Computed values

Q: What does LC-ωPBE give for Sn substituting for Nb in Sr2AlNbO6 (Fm-3m) (1 in 4)?
A: The theoretical energy gap between occupied and unoccupied states is 0.000 eV.

Task: estimate the r²SCAN+rVV10 result for As substituting for Se (3-fold site) in In2ZrSe3 (P21/m) (1 in 12).
Answer: theoretical energy gap between occupied and unoccupied states 0.000 eV

Q: What does r2SCAN meta-GGA give for Hg_Al in Ga2AlAsSe3 (Cm, #8) (substitution level 1/6)?
A: The theoretical energy gap between occupied and unoccupied states is 0.000 eV.

Q: What does DD-RSH-CAM give for Zn_Bi (site 3 of 3) in Bi3InS6 (Cm, #8) (substitution level 1/9)?
A: The theoretical energy gap between occupied and unoccupied states is 0.000 eV.

Q: What does HSE06 hybrid DFT give for Rb_Ba (6-fold site) in Ba3Mg2As4 (C2/m, #12) (substitution level 1/12)?
A: The theoretical energy gap between occupied and unoccupied states is 0.000 eV.

Q: What does HSE06 hybrid DFT give for neutral Y_Zn in YInZnS3 (Cmcm, #63) (36-atom supercell)?
A: The theoretical energy gap between occupied and unoccupied states is 0.703 eV and the maximum local spin moment is 0.127 μB.

Task: estimate the DD-RSH-CAM result for vanadium at the tin position in Gd2Sn2O7 (gadolinium stannate) (Fd-3m, #227) (substitution level 1/8).
Answer: theoretical energy gap between occupied and unoccupied states 5.492 eV, total magnetic moment per cell 57 μB and maximum local spin moment 6.980 μB

Q: What does HSE06 hybrid DFT give for Sb substituting for Te (site 2 of 3) in SnSiTe3 (P-1) (1 in 18)?
A: The theoretical energy gap between occupied and unoccupied states is 0.000 eV.

Task: estimate the r²SCAN+rVV10 result for As_Se in Sc2SSe2 (Immm, #71) (4.17% As-doped) (remark: doubtful: the cells may be in different spin or electronic states, so their differences needn't come from the stated change).
Answer: theoretical energy gap between occupied and unoccupied states 0.000 eV

Task: estimate the DFT-LDA result for Se_I in ICl (iodine(I) chloride) (Cmcm, #63) (substitution level 1/16).
Answer: theoretical energy gap between occupied and unoccupied states 0.131 eV

Q: What does r²SCAN+D3(BJ) give for a neutral Cd-on-Mg antisite in MgCd2SnO4 (Amm2) (32-atom cell)?
A: The theoretical energy gap between occupied and unoccupied states is 0.945 eV.

Task: estimate the HSE06 hybrid DFT result for ordered HgSe0.125Te0.875 (P-42m, #111).
Answer: theoretical energy gap between occupied and unoccupied states 0.099 eV

Task: estimate the DFT-LDA result for Co_Zn (site 2 of 3) in zinc orthosilicate-V (substitution level 1/8).
Answer: theoretical energy gap between occupied and unoccupied states 0.000 eV

Q: What does HSE06 hybrid DFT give for neutral Br_i in Cs2NaAsBr6 (Fm-3m, #225) (30-atom supercell)?
A: The theoretical energy gap between occupied and unoccupied states is 1.628 eV, the total magnetic moment per cell is 1 μB and the maximum local spin moment is 0.481 μB.

Q: What does DD-RSH-CAM give for Cu_Zn in ZnSiO3 (zinc metasilicate) (Ibam, #72) (substitution level 1/8)?
A: The theoretical energy gap between occupied and unoccupied states is 8.621 eV, the total magnetic moment per cell is 1 μB and the maximum local spin moment is 0.913 μB.

Q: What does r2SCAN meta-GGA give for neutral V_Ga (site 3 of 6) in Ga6P3As2Sb (Pm, #6) (24-atom supercell)?
A: The theoretical energy gap between occupied and unoccupied states is 0.000 eV.

Q: What does AK13 give for neutral P_Ga (site 2 of 3) in ordered In0.25Ga0.75P0.25As0.75 (R3m, #160) (32-atom supercell)?
A: The theoretical energy gap between occupied and unoccupied states is 0.000 eV.

Task: estimate the LDA (VWN) result for Rh_W in 2H-tungsten(IV) selenide (25% Rh-doped).
Answer: theoretical energy gap between occupied and unoccupied states 0.000 eV

Task: estimate the DD-RSH-CAM result for neutral V_Lu (site 2 of 2) in ordered LuTa0.5Nb0.5O4 (P2, #3) (24-atom supercell).
Answer: theoretical energy gap between occupied and unoccupied states 3.198 eV, total magnetic moment per cell 3 μB and maximum local spin moment 0.696 μB

Task: estimate the HSE06 hybrid DFT result for Se_As (site 2 of 2) in ordered In0.5Ga0.5As0.375Sb0.625 (P1, #1) (substitution level 1/6).
Answer: theoretical energy gap between occupied and unoccupied states 0.000 eV

Q: What does DFT-LDA give for Ag_Ge in Ge (germanium) (substitution level 1/32)?
A: The theoretical energy gap between occupied and unoccupied states is 0.000 eV.

Task: estimate the HSE06 hybrid DFT result for Cl_Se (site 1 of 2) in ordered MoS0.5SeTe0.5 (P3m1, #156) (25% Cl-doped).
Answer: theoretical energy gap between occupied and unoccupied states 0.000 eV, total magnetic moment per cell 1 μB and maximum local spin moment 0.869 μB

Q: What does DFT-LDA give for Sn3Ge4Se2Te5 (Cm, #8)?
A: The theoretical energy gap between occupied and unoccupied states is 0.152 eV.

Task: estimate the PBE0-1/3 result for a neutral Li vacancy (6-fold site) in Li2SiTeO6 (R3) (70-atom cell).
Answer: theoretical energy gap between occupied and unoccupied states 0.000 eV, total magnetic moment per cell 1 μB and maximum local spin moment 0.212 μB

Task: estimate the DFT (PBEsol) result for neutral Se_i in ordered Zr0.5Ti1.5CSe (P3m1, #156) (32-atom supercell).
Answer: theoretical energy gap between occupied and unoccupied states 0.000 eV

Q: What does HSE06 hybrid DFT give for CdHg6Te7 (Cm, #8)?
A: The theoretical energy gap between occupied and unoccupied states is 0.101 eV.

Q: What does r2SCAN meta-GGA give for Cd2HgSe2Te (P3m1)?
A: The theoretical energy gap between occupied and unoccupied states is 0.031 eV.

Q: What does r²SCAN+rVV10 give for Sb substituting for Sn in Pb3SnS4 (Pm) (1 in 4)?
A: The theoretical energy gap between occupied and unoccupied states is 0.000 eV.

Q: What does DD-RSH-CAM give for neutral V_Na in Na2Ga2GeSe6 (Fdd2, #43) (44-atom supercell)?
A: The theoretical energy gap between occupied and unoccupied states is 1.805 eV, the total magnetic moment per cell is 1 μB and the maximum local spin moment is 0.389 μB.

Task: estimate the DD-r²SCANH result for Ag_Nb in InNbO4 (indium orthoniobate) (P2/c, #13) (substitution level 1/4).
Answer: theoretical energy gap between occupied and unoccupied states 2.634 eV

Task: estimate the rVV10 result for neutral Sb_i in Bi5SbTe9 (P3m1, #156) (45-atom supercell).
Answer: theoretical energy gap between occupied and unoccupied states 0.000 eV

Task: estimate the rVV10 result for neutral Cu_i in FeAs2O (Pmc21, #26) (32-atom supercell) (remark: doubtful: the moment doesn't fit the electron count, so bands are partly filled on this k-mesh).
Answer: theoretical energy gap between occupied and unoccupied states 0.000 eV